With GGA-PBEsol, we obtain for AgCdInS3 (Cm) a shear modulus (Hill average) of 16.15 GPa, a Young's modulus (Hill average) of 44.57 GPa, a Poisson's ratio (Hill average) of 0.380, a longitudinal speed of sound in a polycrystal of 4.108 km/s, a transverse speed of sound in a polycrystal of 1.809 km/s and an elastic Debye temperature of 210.2 K.
Calculations on ordered Mg0.5Hg0.5Se (Pmn2_1) with GGA-PBEsol yield a shear modulus (Hill average) of 14.45 GPa, a Young's modulus (Hill average) of 39.43 GPa, a Poisson's ratio (Hill average) of 0.364, a longitudinal speed of sound in a polycrystal of 3.424 km/s, a transverse speed of sound in a polycrystal of 1.582 km/s and an elastic Debye temperature of 175.7 K.
Calculations on ordered In0.5Al0.5As0.25Sb0.75 (P1) with GGA-PBEsol yield a shear modulus (Hill average) of 25.87 GPa, a Young's modulus (Hill average) of 66.38 GPa, a Poisson's ratio (Hill average) of 0.283, a Vickers hardness (empirical estimate) of 3.906 GPa, a longitudinal speed of sound in a polycrystal of 4.132 km/s and a transverse speed of sound in a polycrystal of 2.274 km/s.
With MACE-MPA-0 (machine-learned potential), we obtain for Cs4SnPb3Br12 (I4/m) a shear modulus (Hill average) of 7.27 GPa, a Young's modulus (Hill average) of 19.10 GPa, a highest zone-centre vibration of the computed cell of 163.1 cm⁻¹, an energy of mixing from CsPbBr3 and CsSnBr3 in the P4/mbm structure of 1.687 meV/atom, a Poisson's ratio (Hill average) of 0.313 and a longitudinal speed of sound in a polycrystal of 2.457 km/s.
Calculations on BaAg5Zn2 (Immm) with PET-OMAD-S (machine-learned potential) yield a shear modulus (Hill average) of 19.22 GPa, a Young's modulus (Hill average) of 52.48 GPa, a Poisson's ratio (Hill average) of 0.365, a longitudinal speed of sound in a polycrystal of 3.304 km/s, a transverse speed of sound in a polycrystal of 1.521 km/s and an elastic Debye temperature of 187.4 K.
Calculations on TaMoRuCo2Rh3 (Pm) with MACE-MPA-0 (machine-learned potential) yield a shear modulus (Hill average) of 125.3 GPa, a Young's modulus (Hill average) of 326.2 GPa, a highest zone-centre vibration of the computed cell of 238.5 cm⁻¹, an energy of mixing from TaMoRuCo5 and TaMoRuRh5 in the Amm2 structure of 17.75 meV/atom, a Poisson's ratio (Hill average) of 0.302 and a longitudinal speed of sound in a polycrystal of 6.035 km/s.
With SevenNet-0 (machine-learned potential), we obtain for Sr2Ca3Bi2O2 (P-4m2) a shear modulus (Hill average) of 19.07 GPa, a Young's modulus (Hill average) of 50.01 GPa, a highest zone-centre vibration of the computed cell of 358.8 cm⁻¹, an energy of mixing from Sr5Bi2O2 and Ca5Bi2O2 in the P4/mmm structure of 3.261 meV/atom, a Poisson's ratio (Hill average) of 0.311 and a longitudinal speed of sound in a polycrystal of 3.685 km/s.
With PET-OMAD-S (machine-learned potential), we obtain for Hf3RhCu2 (P4/mmm) a shear modulus (Hill average) of 33.84 GPa, a Young's modulus (Hill average) of 93.92 GPa, an elastic constant C11 of 162.3 GPa, an elastic constant C12 of 137.5 GPa, an elastic constant C13 of 121.9 GPa and an elastic constant C33 of 168.9 GPa.
Calculations on Sc2Mo2C3 (C2/m) with PET-OMat-S (machine-learned potential) yield a shear modulus (Hill average) of 105.9 GPa, a Young's modulus (Hill average) of 261.7 GPa, a Poisson's ratio (Hill average) of 0.236, a longitudinal speed of sound in a polycrystal of 7.291 km/s, a transverse speed of sound in a polycrystal of 4.287 km/s and an elastic Debye temperature of 600.3 K.
Calculations on Ta4WMn5 (P4/mmm) with PET-OMat-S (machine-learned potential) yield a shear modulus (Hill average) of 106.0 GPa, a Young's modulus (Hill average) of 276.1 GPa, an elastic constant C11 of 413.3 GPa, an elastic constant C12 of 143.8 GPa, an elastic constant C13 of 140.9 GPa and an elastic constant C33 of 417.4 GPa.
Calculations on ordered Sr0.8Ca0.2S (I4/mmm) with PET-OMAD-S (machine-learned potential) yield a shear modulus (Hill average) of 33.39 GPa, a Young's modulus (Hill average) of 82.74 GPa, an elastic constant C11 of 94.89 GPa, an elastic constant C12 of 44.46 GPa, an elastic constant C13 of 19.19 GPa and an elastic constant C33 of 120.3 GPa.
With MACE-MPA-0 (machine-learned potential), we obtain for Ti4WMn5 (P4/mmm) a shear modulus (Hill average) of 79.10 GPa, a Young's modulus (Hill average) of 209.2 GPa, an elastic constant C11 of 350.6 GPa, an elastic constant C12 of 119.1 GPa, an elastic constant C13 of 120.7 GPa and an elastic constant C33 of 345.8 GPa.
Calculations on CsIBr2 (cesium dibromoiodide) (R-3m) with MACE-MPA-0 (machine-learned potential) yield a shear modulus (Hill average) of 3.77 GPa, a Young's modulus (Hill average) of 10.15 GPa, an elastic constant C11 of 17.60 GPa, an elastic constant C12 of 10.60 GPa, an elastic constant C13 of 4.13 GPa and an elastic constant C33 of 27.07 GPa.
With r²SCAN, we obtain for Ag3AsSe4 (Pmn2_1) a shear modulus (Hill average) of 11.08 GPa, a Young's modulus (Hill average) of 30.25 GPa, a Poisson's ratio (Hill average) of 0.365, a longitudinal speed of sound in a polycrystal of 2.983 km/s, a transverse speed of sound in a polycrystal of 1.374 km/s and an elastic Debye temperature of 157.1 K.
Calculations on Mg2CoCu3O6 (Pm) with PET-OMat-S (machine-learned potential) yield a shear modulus (Hill average) of 50.15 GPa, a Young's modulus (Hill average) of 125.4 GPa, a highest zone-centre vibration of the computed cell of 541.2 cm⁻¹, a Poisson's ratio (Hill average) of 0.250, a longitudinal speed of sound in a polycrystal of 5.313 km/s and a transverse speed of sound in a polycrystal of 3.068 km/s.
With PET-MAD-S 1.6 (machine-learned potential), we obtain for V3Mo2 (R-3m) a shear modulus (Hill average) of 67.79 GPa, a Young's modulus (Hill average) of 180.3 GPa, an elastic constant C11 of 258.5 GPa, an elastic constant C12 of 127.5 GPa, an elastic constant C13 of 138.1 GPa and an elastic constant C33 of 265.2 GPa.
Calculations on Pd2CuIn (I4/mmm) with PET-OMat-S (machine-learned potential) yield a shear modulus (Hill average) of 46.27 GPa, a Young's modulus (Hill average) of 124.6 GPa, an elastic constant C11 of 180.6 GPa, an elastic constant C12 of 102.6 GPa, an elastic constant C13 of 120.2 GPa and an elastic constant C33 of 171.5 GPa.
Calculations on KAgCO3 (Pcca) with SevenNet-0+D3(BJ) (machine-learned potential) yield a shear modulus (Hill average) of 15.83 GPa, a Young's modulus (Hill average) of 41.29 GPa and a Poisson's ratio (Hill average) of 0.304.
Calculations on PdFe2Cu2Ni2 (P-1) with MACE-MPA-0 (machine-learned potential) yield a shear modulus (Hill average) of 61.40 GPa, a Young's modulus (Hill average) of 163.3 GPa, a highest zone-centre vibration of the computed cell of 224.4 cm⁻¹, an energy of mixing from PdCu4Ni2 and PdFe4Ni2 in the P-1 structure of 4.980 meV/atom, a Poisson's ratio (Hill average) of 0.330 and a longitudinal speed of sound in a polycrystal of 5.215 km/s.
Calculations on CsCuCdS2 (Cmme) with PET-OMAD-S (machine-learned potential) yield a shear modulus (Hill average) of 7.73 GPa, a Young's modulus (Hill average) of 20.67 GPa, a highest zone-centre vibration of the computed cell of 393.5 cm⁻¹, a Poisson's ratio (Hill average) of 0.337, a longitudinal speed of sound in a polycrystal of 2.565 km/s and a transverse speed of sound in a polycrystal of 1.273 km/s.
With MACE-MPA-0 (machine-learned potential), we obtain for Co2PdNi4 (R-3m) a shear modulus (Hill average) of 96.94 GPa, a Young's modulus (Hill average) of 251.1 GPa, an elastic constant C11 of 355.7 GPa, an elastic constant C12 of 148.7 GPa, an elastic constant C13 of 112.1 GPa and an elastic constant C33 of 381.4 GPa.
With MACE-MPA-0 (machine-learned potential), we obtain for Co2IrNi3GeSi5 (Pmm2) a shear modulus (Hill average) of 51.94 GPa, a Young's modulus (Hill average) of 141.7 GPa, a highest zone-centre vibration of the computed cell of 370.2 cm⁻¹, a Poisson's ratio (Hill average) of 0.364, a longitudinal speed of sound in a polycrystal of 5.513 km/s and a transverse speed of sound in a polycrystal of 2.549 km/s.
Calculations on TiCuGa (P-62m) with PET-OMat-S (machine-learned potential) yield a shear modulus (Hill average) of 59.20 GPa, a Young's modulus (Hill average) of 153.0 GPa, an elastic constant C11 of 194.5 GPa, an elastic constant C12 of 75.95 GPa, an elastic constant C13 of 103.0 GPa and an elastic constant C33 of 154.2 GPa.
With PET-OMAD-S (machine-learned potential), we obtain for InGa3Al2N6 (C2) a shear modulus (Hill average) of 89.85 GPa, a Young's modulus (Hill average) of 230.1 GPa, a Poisson's ratio (Hill average) of 0.281, a Vickers hardness (empirical estimate) of 13.57 GPa, a longitudinal speed of sound in a polycrystal of 7.336 km/s and a transverse speed of sound in a polycrystal of 4.051 km/s.
Calculations on Mg4NiAu2 (R-3m) with PET-OMat-S (machine-learned potential) yield a shear modulus (Hill average) of 28.18 GPa, a Young's modulus (Hill average) of 74.20 GPa, an elastic constant C11 of 108.5 GPa, an elastic constant C12 of 54.94 GPa, an elastic constant C13 of 44.07 GPa and an elastic constant C33 of 105.3 GPa.
With PET-OMat-S (machine-learned potential), we obtain for Sc5HfN6 (C2/m) a shear modulus (Hill average) of 161.1 GPa, a Young's modulus (Hill average) of 383.6 GPa, a Poisson's ratio (Hill average) of 0.191, a longitudinal speed of sound in a polycrystal of 8.490 km/s, a transverse speed of sound in a polycrystal of 5.247 km/s and an elastic Debye temperature of 762.7 K.
Calculations on GaAl3AsP2Bi (Cm) with GFN1-xTB (tight binding) yield a shear modulus (Hill average) of 23.48 GPa, a Young's modulus (Hill average) of 61.64 GPa, a highest zone-centre vibration of the computed cell of 338.1 cm⁻¹, an energy of mixing from GaAl3P3Bi and GaAl3As3Bi in the R3m structure of -10.37 meV/atom, a Poisson's ratio (Hill average) of 0.313 and a longitudinal speed of sound in a polycrystal of 4.583 km/s.
With GGA-PBEsol, we obtain for Pb2CdSeTe2 (C2/m) a shear modulus (Hill average) of 21.06 GPa, a Young's modulus (Hill average) of 54.17 GPa, a Poisson's ratio (Hill average) of 0.286, a longitudinal speed of sound in a polycrystal of 2.958 km/s, a transverse speed of sound in a polycrystal of 1.620 km/s and an elastic Debye temperature of 173.7 K.
Calculations on PdPt5B4 (C2) with PET-OMAD-S (machine-learned potential) yield a shear modulus (Hill average) of 81.22 GPa, a Young's modulus (Hill average) of 219.6 GPa, a highest zone-centre vibration of the computed cell of 595.6 cm⁻¹, an energy of mixing from Pt3B2 and Pd3B2 in the R-3c structure of -7.286 meV/atom, a Poisson's ratio (Hill average) of 0.352 and a longitudinal speed of sound in a polycrystal of 4.787 km/s.
Calculations on Mg4ZnNi3O8 (P-6m2) with SevenNet-0 (machine-learned potential) yield a shear modulus (Hill average) of 36.21 GPa, a Young's modulus (Hill average) of 98.58 GPa, a highest zone-centre vibration of the computed cell of 456.7 cm⁻¹, a Poisson's ratio (Hill average) of 0.361, a longitudinal speed of sound in a polycrystal of 6.279 km/s and a transverse speed of sound in a polycrystal of 2.926 km/s.
Calculations on hexagonal lanthana (P-3m1) with GGA-PBEsol yield a shear modulus (Hill average) of 43.67 GPa, a Young's modulus (Hill average) of 117.2 GPa, an elastic constant C11 of 215.9 GPa, an elastic constant C12 of 130.7 GPa, an elastic constant C13 of 86.39 GPa and an elastic constant C33 of 133.3 GPa.
With MACE-MPA-0 (machine-learned potential), we obtain for Ta4Mn (I4/m) a shear modulus (Hill average) of 68.62 GPa, a Young's modulus (Hill average) of 187.7 GPa, an elastic constant C11 of 315.2 GPa, an elastic constant C12 of 180.6 GPa, an elastic constant C13 of 199.8 GPa and an elastic constant C33 of 345.5 GPa.